With DFT (r2SCAN), we obtain for NbSi2Ta2 (P4/mbm, no. 127) a mean atomic volume of 16 Å³/atom.

Calculations on Al2Co2Si (P-3m1, no. 164) (+2% axial strain in the [0001] direction) with DFT (r2SCAN) yield a mean atomic volume of 13 Å³/atom.

With hybrid DFT (HSE06), we obtain for As2Cd2Ge2P2PbSn (P1, no. 1) a mean atomic volume of 24 Å³/atom.

Calculations on ordered Mg0.5Zn0.5O (Cmmm, no. 65) (at 1.5 GPa) with DFT (PBEsol) yield a mean atomic volume of 12 Å³/atom.

Calculations on Al3As2InP2 (R3m, no. 160) (biaxial ε∥ = +2%, (0001) plane) with DFT (PBEsol) yield a mean atomic volume of 23 Å³/atom.

With DFT (r2SCAN), we obtain for ZrTi3Si4 (Cm) (+1% uniaxial strain along [100]) a mean atomic volume of 16 Å³/atom.

With optB88-vdW, we obtain for LaSiZn (P4/nmm, no. 129) a mean atomic volume of 23 Å³/atom.

Calculations on ZnInAlS4 (I-4) with hybrid DFT (HSE06) yield a mean atomic volume of 23 Å³/atom.